According to DFT-r2SCAN, NiAs-type MgSe has an energy of formation of -1.45 eV/atom. Experiment gives MgSe (NaCl type (B1), Fm-3m) a formation enthalpy of -272 kJ/mol (298 K).

At the r2SCAN+rVV10 level, monoclinic Cs$_8$S$_4$H$_7$Se$_3$F in No. 6 shows an energy of formation of -1.08 eV/atom.

At the DFT-r2SCAN level, Hf6W3Mo2Re6Zn in C2 shows an energy of formation of -0.31 eV/atom.

At the DFT-r2SCAN level, tetragonal Ir$_4$KSi$_4$ in No. 123 shows an energy of formation of -0.53 eV/atom.

According to DFT-r2SCAN, monoclinic TaMg$_2$LaO$_6$ in No. 7 has an energy of formation of -3.23 eV/atom.

According to r2SCAN+rVV10, orthorhombic ordered Cd$_{0.25}$Zn$_{0.75}$O in No. 31 has an energy of formation of -1.54 eV/atom.

According to r2SCAN+U+rVV10, orthorhombic Mg$_{14}$CuCaO$_{16}$ in No. 47 has an energy of formation of -2.89 eV/atom.

According to DFT-r2SCAN, hexagonal V$_{26}$LiN$_{27}$ in No. 187 has an energy of formation of -1.31 eV/atom.

According to r2SCAN+rVV10, triclinic EuMg$_3$B$_8$F$_{32}$ in No. 2 has an energy of formation of -3.33 eV/atom.

According to DFT-r2SCAN, orthorhombic HgNi$_2$Ti in No. 51 has an energy of formation of -0.16 eV/atom.

According to DFT-r2SCAN, Th2CSb in R-3m has an energy of formation of -0.72 eV/atom.

According to r2SCAN+rVV10, monoclinic Al$_2$GaSb$_3$ in No. 9 has an energy of formation of -0.22 eV/atom.